Formula, Symmetry, Case, Theory, Remark, Result
trigonal Mg4Ta2O9, "P3c1, #158", -, SCAN, doubtful: it includes the strain energy of another functional's geometry, "E − E(P-3c1 order, 50% unlike pairs) 26.04 meV per atom"
orthorhombic LuRu2BP, "Cmcm, #63", -, PBEsol, -, density 9.699 g/cm^3; mean nearest-neighbor separation 2.148 Å; a-axis length 3.748 Å; lattice constant b 10.99 Å; c lattice constant 6.961 Å; mean bond length between the Lu site and its 4 nearest neighbours 2.607 Å
tetragonal Ti4Ni5Ga, "P4/mmm, #123", -, PBEsol, -, "near-Fermi-level density of states (DOS, window half-width ≈ 0.2 eV) 1.214 states/eV per atom"
tetragonal Zr4Mo3, "I4/mmm, #139", -, r2SCAN, -, density 7.960 g/cm^3; mean nearest-neighbor separation 2.835 Å; a-axis length 3.294 Å; c lattice constant 25.10 Å; mean bond length between the Zr site and its 8 nearest neighbours 3.030 Å
La2PbI2, R-3m, -0.5% biaxial strain in the (001) plane, PET-OMat-S+D3(BJ) (machine-learned potential), -, average volume per atom 39.2 Å^3/atom
cubic NbV4Co, "F-43m, #216", -, PBEsol, -, density 7.222 g/cm^3; mean nearest-neighbor separation 2.567 Å; a-axis length 6.890 Å; mean bond length between the V site and its 6 nearest neighbours 2.436 Å
thiogallate-type cadmium aluminum selenide, -, -0.8% biaxial strain in the (001) plane, SevenNet-0+D3(BJ) (machine-learned potential), -, "E_strain 0.452 meV per atom; average in-plane normal stress (+ tensile, − compressive) -0.357 GPa"
tetragonal Ti3Co5, "P4/mmm, #123", -, PBEsol, -, average volume per atom 12.1 Å^3/atom
MgTiCdGa, Pmmm, -0.5% biaxial strain in the (010) plane, HSE06, -, theoretical bandgap 0.00 eV
AgSn, Pm-3m, -, revTPSS, -, average volume per atom 21.1 Å^3/atom
hexagonal Sc3Rh2Ag3, "P-62m, #189", on the lattice of Sc3Co2Ag3, SevenNet-l3i5 (machine-learned potential), -, bulk modulus B 132 GPa
orthorhombic AgPS, "Pnma, #62", at 2 GPa, HSE06, -, longest P–neighbour distance in the first coordination sphere 2.415 Å; ΔV/V0 -3.222 %